Simulation summary

Within GGA-PBEsol, cubic SrCaSn [No. 216] (remark: doubtful) is found to have a direction-averaged hole mass mh (harmonic mean) of 0.461 m_0.

Within LAK, hexagonal titanium orthosilicate (TiSiO4) [No. 186] (remark: doubtful) is found to have a direction-averaged hole mass mh (harmonic mean) of 1.798 m_0.

Within r²SCAN, trigonal LaHfSbO6 [No. 149] (remark: doubtful: two programs disagree under PBEsol) is found to have a direction-averaged hole mass mh (harmonic mean) of 3.419 m_0.

tetragonal Sr2Ca2Bi2S [No. 139] was studied in WC, where its direction-averaged hole mass mh (harmonic mean) equals 0.169 m_0.

Within vdW-DF-cx, monoclinic Zn2Ga2N2SO [No. 6] (remark: doubtful: the gap is so narrow that the bands may be inverted) is found to have a direction-averaged hole mass mh (harmonic mean) of 0.260 m_0.

trigonal NaGeBiTe3 [No. 156] was studied in r²SCAN, where its direction-averaged hole mass mh (harmonic mean) equals 0.466 m_0.

rhombohedral B6Sb [No. 166] was studied in r²SCAN, where its direction-averaged hole mass mh (harmonic mean) equals 0.494 m_0.

Within r²SCAN, orthorhombic MgScGaSe4 [No. 16] is found to have a direction-averaged hole mass mh (harmonic mean) of 1.373 m_0, a polycrystalline shear modulus in the Voigt-Reuss-Hill approximation of 12.35 GPa, a Hill-averaged Young's modulus of 33.33 GPa, a ΔH_mix relative to MgSc2Se4 (P-42m) and MgGa2Se4 (P-42m) of 17.71 meV/atom, a νH of 0.349 and a vL (polycrystal) of 3.684 km/s.

Within LDA, a two-dimensional crystal of trigonal Nb3TeCl7 [No. 164] (1 layer thick) is found to have a direction-averaged hole mass mh (harmonic mean) of 3.789 m_0.

monoclinic LuScNb2O8 [No. 3] was studied in GGA-PBEsol, where its direction-averaged hole mass mh (harmonic mean) equals 2.309 m_0.

Within rVV10, a sheet of SrBi2O4 [R-3m] (2 layers) is found to have a direction-averaged hole mass mh (harmonic mean) of 0.778 m_0.

Within mBEEF, trigonal HgGaTeI [No. 156] is found to have a direction-averaged hole mass mh (harmonic mean) of 0.387 m_0.

monoclinic Ba5SrS5O [No. 8] was studied in GGA-PBEsol, where its direction-averaged hole mass mh (harmonic mean) equals 0.599 m_0 and its ΔH_mix relative to Ba5SrO6 (C2/m) and Ba5SrS6 (C2/m) equals 55.77 meV/atom.

monoclinic Ag2CdSiS3Te [No. 8] was studied in r2SCAN+SOC, where its direction-averaged hole mass mh (harmonic mean) equals 0.849 m_0.

Within r²SCAN, KAuC2 [P42/mmc] (remark: doubtful) is found to have a direction-averaged hole mass mh (harmonic mean) of 0.667 m_0.

orthorhombic CsPSSe2 [No. 71] was studied in GGA-PBEsol (remark: doubtful), where its direction-averaged hole mass mh (harmonic mean) equals 0.775 m_0.

Within r²SCAN, rhombohedral LaTlSSe [No. 160] is found to have a direction-averaged hole mass mh (harmonic mean) of 0.403 m_0.

Within mBJ, triclinic Pb8SeSTe6 [No. 2] (remark: doubtful: the result may have an error that comes from the set-up or the analysis) is found to have a direction-averaged hole mass mh (harmonic mean) of 0.153 m_0.

Within rev-vdW-DF2, monoclinic In2Se3S2 [No. 8] (remark: doubtful) is found to have a direction-averaged hole mass mh (harmonic mean) of 0.376 m_0.

monoclinic GeSb2SeTe3 [No. 6] was studied in LDA (remark: doubtful: the gap is so narrow that the bands may be inverted), where its direction-averaged hole mass mh (harmonic mean) equals 0.144 m_0.

Within r²SCAN, orthorhombic K2Au4AsPSe8 [No. 16] is found to have a direction-averaged hole mass mh (harmonic mean) of 0.605 m_0, a median energy of optical excitations of 4.647 eV and a ΔH_mix relative to KAu2PSe4 (I222) and KAu2AsSe4 (I222) of 0.240 meV/atom.

monoclinic Rb2SrZn2S4 [No. 12] was studied in LDA, where its direction-averaged hole mass mh (harmonic mean) equals 0.932 m_0.

Within rVV10, a sheet of PbZnTe2 [P3m1] (1 layer) is found to have a direction-averaged hole mass mh (harmonic mean) of 1.147 m_0.

Within r2SCAN+D3(BJ), a sheet of W2Mo3S6Se4 [Cm] (1 layer) is found to have a direction-averaged hole mass mh (harmonic mean) of 0.513 m_0.

Cs5CuBi2 [R-3m] was studied in r2SCAN+rVV10, where its direction-averaged hole mass mh (harmonic mean) equals 0.870 m_0.

Within TM, orthorhombic BaAu2SiSe4 [No. 23] is found to have a direction-averaged hole mass mh (harmonic mean) of 0.480 m_0.

trigonal Ca4Pb6As6O24BrCl [No. 147] was studied in LDA (remark: doubtful), where its direction-averaged hole mass mh (harmonic mean) equals 1.359 m_0.

Within MS0, triclinic Pb10TeSSe8 [No. 2] (remark: doubtful) is found to have a direction-averaged hole mass mh (harmonic mean) of 0.118 m_0.

CsHSe [R3m] was studied in r²SCAN, where its direction-averaged hole mass mh (harmonic mean) equals 1.010 m_0, its polycrystalline shear modulus in the Voigt-Reuss-Hill approximation equals 3.84 GPa, its Hill-averaged Young's modulus equals 10.18 GPa, its single-crystal elastic constant C11 equals 20.49 GPa and its single-crystal elastic constant C12 equals 9.57 GPa.

Within PBEsol+D3, Sb4SiSe4S4 [Imm2] (remark: doubtful) is found to have a direction-averaged hole mass mh (harmonic mean) of 0.524 m_0.

Mg4N2HF [Imma] was studied in optB88-vdW (remark: doubtful), where its direction-averaged hole mass mh (harmonic mean) equals 0.994 m_0.

orthorhombic CsRbCdPb [No. 40] was studied in EV93, where its direction-averaged hole mass mh (harmonic mean) equals 1.395 m_0.